Calculated properties

Q: What does r2SCAN+rVV10 give for Hf₀.₇₅Zr₀.₂₅O₂:Sc (Pca2₁, 6.25% cation-site substitution, 1.56% of O sites vacant for charge balance) (stress-free, one quasi-random Hf23Zr7Sc2O63 cell, uniform polarization reversal through the tetragonal structure)?
A: The transition-state volume per cation is 33.24 Å^3 and the computed bandgap (at the transition state) is 4.52 eV.

Q: What does r2SCAN+rVV10 give for rs-GaN with 4.17 cation% Sr and 4.17 cation% Si (stress-free, one quasi-random Ga44Sr2Si2N48 cell)?
A: The volume per cation site is 19.26 Å^3.